compound & case & functional & remark & result \\
\hline
tetragonal rutile SnO$_{2}$ & oxygen vacancy (V$_\text{O}$), charge +1, spin 1/2, about C2v symmetry, nucleus: Sn with 6 O at 2.05 to 2.12 Å, 3.71 Å from the atom with the most spin & HSE & the isotropic part lacks core polarization & isotropic component of the tin-119 hyperfine tensor -567 MHz; anisotropic ¹¹⁹Sn hyperfine coupling constant b (A∥ = a + 2b) -13.4 MHz \\
organosilica glass (SiCOH) with Si:CH3 = 3:2 (model composition Si$_{27}$C$_{18}$O$_{45}$H$_{54}$) & reaction Si-O + HF → Si-F + H-O of one molecule with one Si-O bond, at one 1.63 Å bond picked as typical, with the attacked Si bonded to 3 O and 1 C, and the leaving O to 2 Si at an angle of 145° to the bond & rev-vdW-DF2 on r²SCAN+rVV10 geometries & not checked against measurements; the glass is a bond-switching model & energy of the molecular precursor state relative to the gas-phase molecule plus the empty glass -0.35 eV \\